1. Mg2TaPt3 (P4/mmm): DFT-r2SCAN theoretical band gap 0.00 eV
2. HfNiGe (Pnma): DFT-r2SCAN net moment 0.00 μB/atom
3. NbSeS (R3m): optB86b-vdW volume 20.7 Å³/atom
4. Cu2SiO4 (I-42m): DFT-r2SCAN density 4.56 g/cm³, energy above competing phases 110 meV/atom, cohesive energy 5.02 eV/atom
5. Ti16Ge7C6 (P3m1): DFT-r2SCAN (remark: the magnetic order is undecided) largest atomic moment 0.07 μB, magnetisation 0.00 T, size of the spin polarisation at Fermi level 1 %, lead of parallel spins over the best other order 0.0 meV per magnetic atom
6. CaGe2F6 (Pmn21): DFT-PBE energy of formation -2.72 eV/atom
7. NaGaSe2S2 (P1): r2SCAN+rVV10 density 3.63 g/cm³, cohesive energy 3.19 eV/atom
8. RbInTe2 (I4/mcm): DFT-r2SCAN energy of formation -0.91 eV/atom